Computed values

With r²SCAN, we obtain for the Ge_N defect in β-Si3N4 (at the N site with 3 Si neighbors (average distance 1.73 Å), spin moment 1 μB in the +2 charge state and 0 μB in the +1 charge state) (remark: one charge is never the lowest (negative U); one charge would lose its carrier to a band; this method missed its lab check) an E(+1/+2) - E_VBM of -0.20 eV and an E_CBM - E(+1/+2) of 5.19 eV. With r²SCAN+rVV10 on rescaled rev-vdW-DF2 geometries, we obtain for near-surface diffusion of H away from the bulk in Al/Sc-terminated Al3Sc(111) (least strongly bound atom of the H adlayer (10.3 nm⁻², 9 per cell), from its lowest-energy site within 2.15 Å below the surface to its lowest-energy adsorption site, other adatoms remaining on the surface) (remark: not checked against measurements; the saddle leads to a state with another adatom moved) a ZPE-uncorrected overall barrier of 0.51 eV. Calculations on gaseous Sb(OMe)2⁻ (anion of: dimethoxoantimony) with ωB97M-V//ωB97X-D3(BJ) yield a lowest-energy spin multiplicity of 1. Calculations on the Σ7 (321)[-111] symmetric tilt grain boundary in fcc Al with LAK + Landauer transport (remark: the same calculation in r2SCAN missed its lab check) yield a specific resistance (resistance × area) of 0.390 fΩ m², a mean reflection coefficient for electrons of 34.9 % and a Landauer conductance divided by cross-sectional area of 0.8932 ×10¹⁵ S/m². With ωB97M-V//ωB97X-D3(BJ), we obtain for gaseous CF3CH2OCF2CHF2 (name: 1,1,2,2-tetrafluoroethyl 2,2,2-trifluoroethyl ether) an ionization energy without geometry relaxation of 12.48 eV and an IP_ad of 11.06 eV. With r²SCAN+rVV10, we obtain for Hf0.5Zr0.5O2:(Sc,Ta) in the polar Pca2₁ phase, on 3.12% and 3.12% of cation sites respectively (zero stress, single Hf15Zr15ScTaO64 SQS, single domain, axis 1 ∥ long axis, axis 3 ∥ P (fluorite reference)) (remark: not checked against measurements) an elastic constant C44 of 93 GPa, an elastic constant C55 of 94 GPa and an elastic constant C66 of 134 GPa. Calculations on Pt5InAs in P4/mmm (structure optimized with r2SCAN) with r²SCAN yield an average Fermi velocity of 7.69 ×10⁵ m/s. With ωB97M-V/C-PCM//B3LYP-D4, we obtain for aqueous Ge-Si scission with HF as the etching species (GeH(SiH3)(OH)-SiH3 cluster for SiGe) (3 added explicit waters, c(etchant) = 1 mol/L, along the associative path) (remark: this method missed its lab check) a Gibbs free energy of the reactant complex relative to the separated reactants at 25 °C of 16.3 kJ/mol, a ΔG(separated reactants → TS1) for Ge-F formation with 4 H transfers at 25 °C of 67.9 kJ/mol, a free energy ΔG of the reaction intermediate referenced to infinitely separated reactants (adduct, 25 °C) of 0.8 kJ/mol, a ΔG(TS2, Ge–Si cleavage + 2 H transfers) vs. separated reactants at 25 °C of 164.0 kJ/mol and a relative free energy of the product complex (PC) at 25 °C, with the sum of the isolated reactants set to zero of -8.0 kJ/mol. Calculations on the reaction [C6H6N]* + MoOF4 → F* + [C6H6N]MoOF3 at a full inhibitor layer of aniline (bound by aniline + OH* → C6H6N* + H2O; 4.5 per nm²), less one molecule per cell, on amorphous Al2O3 with 7.2 OH per 100 Å² of surface (lateral cell area 1.11 nm², under 10 Pa of gas) with transition-state theory on optB88-vdW//r²SCAN+rVV10 (remark: not checked against measurements; from a constrained structure, not a true saddle; in the adsorbed product the ligand only bridges to the surface; its electronic state is in doubt; one patch of a glass that a learned potential made; the slab has a lower form; with estimated vibrations) yield a lg(k_rev/s⁻¹), T = 400 °C of 11.6. With CCSD(T)//ωB97X-D3(BJ), we obtain for the gas-phase dissociative ionization e⁻ + GeMe(CF3) → Ge(CF3)⁺ (rearranged) + CH3 + 2 e⁻ (remark: not checked against measurements) a minimum energy thermochemically required for the reaction at 0 K of 10.12 eV. Calculations on the reaction RuH(PF2)2* → Ru(PF2)2* + H* on Ru(0001) with rev-vdW-DF2 (remark: this method missed its lab check; no saddle, as the path falls straight to the products; the top lies below the separated reactants or products) yield a forward barrier on the proposed reaction coordinate, measured from the adsorbed reactant of -0.03 eV. With RPBE//rev-vdW-DF2, we obtain for the reaction Al(CH3CH(CH2)CH3)Cl2* → Al(CH3CH(CH2)CH3)Cl* + Cl* on Al-terminated RuAl(100) (remark: this method puts whole depositions too far uphill) a ΔE_rxn (species adsorbed separately) of 0.31 eV. With RPBE//r²SCAN+rVV10, we obtain for the reaction PH3(g) → PH2* + H* (dissociative adsorption; PH2 goes to the Si atom and H to the Ge atom) at neighbouring atoms of two dimers in one row (bare Si and bare Ge) on 2×1 reconstruction of the clean Si(001) surface (surface supercell of 2.36 nm²) (remark: r2SCAN+rVV10 missed its lab check on barriers; a state with two lone dangling bonds may have a lower, spin-polarized form) a ΔE‡ (from the adsorbed state) of 0.62 eV, a ΔE‡ measured from the infinitely separated reactants of -0.05 eV and a reverse activation energy of 0.89 eV. With HSE06-D3//r²SCAN+rVV10, we obtain for AlMe2(OiPr) adsorbed on hydroxylated wurtzite ZnO(10-10), with 3.0 terminal OH, 3.0 bridging OH and 3.0 H2O per nm² (undissociated, 0.75 molecules/nm²) (remark: not checked against measurements; counts from the monomer, though the vapour can be largely dimers) an adsorption energy (negative if bound) of -2.18 eV. Calculations on F-43m GaAs containing 3.4×10²⁰ cm⁻³ of Be_Ga defects (1.56% of Ga sites) (periodic charge-neutral doping, pristine r2SCAN lattice constants, SOC not included) with r²SCAN (remark: the same calculation in HSE06 missed its lab check) yield a ΔEBM (pristine host, rigid-band model, equal hole density) of 0.284 eV, a conductivity effective mass of the undoped host with the same number of holes in the rigid-band model of 0.396 m_0 and an unscreened intraband plasma energy ħω_p of the dopant-free host with the Fermi level rigidly shifted to the same hole density of 1.09 eV. Calculations on wurtzite-phase GaN (film orientation (0001), biaxial strain ε = +1%) with r²SCAN+rVV10 yield a mean Bader charge on Ga atoms of 1.66 e and a mean Bader charge on N atoms of -1.66 e.